First-principles data

BaCaCdAsBi in Cmc21 by DFT (r2SCAN) -> electron effective mass 0.12 m_e
LiMgInO3 in Imm2 by MGGAC -> electron effective mass 0.34 m_e